| formula | case | method | remark | k_t² [%] |
|---|---|---|---|---|
| wurtzite ZnO with Li on 16.7% of the cation sites and Ga on 16.7% of the cation sites | stress-free, one quasi-random Zn32Li8Ga8O48 cell | r2SCAN+rVV10 | not checked against measurements | 10.5 |